Compound; Space group; Case; Functional; Remark; Surface formation energy [J/m^2]; experimental value
RbKTiMoN4; Pca21; (012) surface; r2SCAN; may be polar; 1.10; -
IrSr2(110) slab; Fm-3m; -; r2SCAN; -; 0.63; -
Fe4RuSi5(115) slab; Pmma; spin-unpolarized; PBEsol; -; 1.90; -
AgCuP4(100) slab; Pc; -; r2SCAN; -; 0.40; -
KFePtO4; P2/c; (100) surface; r²SCAN+U; -; 0.44; -
potassium metaaluminate (KAlO2); Pna21; (010) slab; r²SCAN+rVV10; -; 1.53; -
KMo4O6; P4/mbm; (310) surface; r2SCAN; -; 1.42; -
SrTe3Tl4(001) slab; I4/mcm; -; r2SCAN; -; 0.22; -
AlSc4SiTc2(101) slab; P4/mmm; -; r2SCAN; -; 1.78; -
F17K3Pb5Th(110) slab; P1; -; r2SCAN; -; 0.37; -
N6Re12Ru8Sc9(0001) slab; P312; -; r2SCAN; -; 1.90; -
ordered Ga0.75Al0.25As(11-20) slab; P3m1; -; r²SCAN+rVV10; -; 0.80; -
CaCoGdNi3(11-23) slab; R3m; -; r2SCAN; -; 1.35; -
Cu2Be13Te14; Pm; (011) surface; r²SCAN+rVV10; -; 0.60; -
tantalum monocarbide (TaC); P63/mmc; (10-11) slab; PBEsol; -; 3.17; TaC (phase not stated): mean surface energy = 1.29 J/m² (1373 K)
CuGa4Mg2(103) slab; P4/mmm; -; r2SCAN; -; 0.64; -
Bi5Ca(10-11) slab; P-3m1; -; r2SCAN; perhaps lowered by a distortion; 0.18; -
C32Si31Ti(110) slab; P-43m; -; r2SCAN; -; 3.05; -
Ti2Ag5C; P-3m1; (0001) surface; r2SCAN; -; 0.88; -
B4F4H16P4(011) slab; P1; -; r²SCAN+rVV10; -; 0.19; -
V3C2H(01-15) slab; R-3m; -; PBEsol; -; 1.61; -
wurtzite GaSb; P63mc; (21-30) surface; r2SCAN; -; 0.50; -
Gd2Fe3Ni7; C2/m; (101) surface; r2SCAN; -; 1.96; -
chalcopyrite CaGeN2(101) slab; -; -; r2SCAN; -; 1.60; -